First-principles data

In2Bi3SbTe2 (P1) | hybrid DFT (HSE06) (remark: doubtful: it includes the strain energy of another functional's geometry) | ΔH_f: -0.1 eV atom⁻¹
SrLa2SnO6 (R-3) | DFT (LDA) (remark: doubtful: it includes the strain energy of another functional's geometry) | ΔH_f: -3.1 eV atom⁻¹
HfTaZrSi6 (P2) | r2SCAN+D3(BJ) | ΔH_f: -0.5 eV atom⁻¹
HfV2S4Se2 (P-3m1) | rVV10 | ΔH_f: -1.1 eV atom⁻¹
YHTeSe (Pm) | r2SCAN+D3(BJ) | ΔH_f: -1.1 eV atom⁻¹
Sn3N4 (R-3m) | DFT (r2SCAN) | ΔH_f: 0.4 eV atom⁻¹
Sr2CdTeO6 (Fm-3m) | mBEEF | ΔH_f: -2.2 eV atom⁻¹
LuNi4Au (F-43m) | DFT (r2SCAN) | ΔH_f: -0.4 eV atom⁻¹
Ru2GeSi (Fm-3m) | hybrid DFT (HSE06) (remark: doubtful: it includes the strain energy of another functional's geometry) | ΔH_f: -0.6 eV atom⁻¹
W4STe7 (P3m1) | hybrid DFT (HSE06) (remark: doubtful: it includes the strain energy of another functional's geometry) | ΔH_f: -0.1 eV atom⁻¹
Sr3Ti2ZrO9 (P-3m1) | DFT-PBEsol | ΔH_f: -3.3 eV atom⁻¹
LaPdTe (P-6m2) | hybrid DFT (HSE06) | ΔH_f: -1.4 eV atom⁻¹
MgAg2SnSe4 (I-42m) | DFT (LDA) (remark: doubtful: it includes the strain energy of another functional's geometry) | ΔH_f: -0.4 eV atom⁻¹
SrCd2Br5Cl (Cm) | PET-OMAD-S (machine-learned potential) | ΔH_f: -1.4 eV atom⁻¹
CdZn5S5Se (P3m1) | PET-MAD-S 1.6 (machine-learned potential) | ΔH_f: -0.9 eV atom⁻¹
IrB (P-6m2) | RPA@r2SCAN (remark: doubtful: it includes the strain energy of another functional's geometry) | ΔH_f: -0.1 eV atom⁻¹
KNbS3 (Amm2) | DFT (r2SCAN) (remark: doubtful: it relaxed to a cell whose proportions differ from the given one's by over 8%) | ΔH_f: -1.2 eV atom⁻¹
In4Al2NSb2As3 (Pm) | DFT (LDA) (remark: doubtful: it includes the strain energy of another functional's geometry) | ΔH_f: -0.1 eV atom⁻¹
MgHfGa6 (P4/mmm) | r2SCAN+D3(BJ) | ΔH_f: -0.2 eV atom⁻¹
MgGa2Se2Te2 (C2) | PET-OMAD-S (machine-learned potential) | ΔH_f: -0.6 eV atom⁻¹
AgAuTe2 (P3m1) | DFT (LDA) | ΔH_f: 0.1 eV atom⁻¹
NaLaSn2O6 (R3) | vdW-DF-C09 (remark: doubtful: it includes the strain energy of another functional's geometry) | ΔH_f: -2.4 eV atom⁻¹
Sn7SSe5Te (R3m) | DFT-PBEsol | ΔH_f: -0.4 eV atom⁻¹
Nb3FeRh2 (P4/mmm) | PET-OMat-S (machine-learned potential) | ΔH_f: -0.2 eV atom⁻¹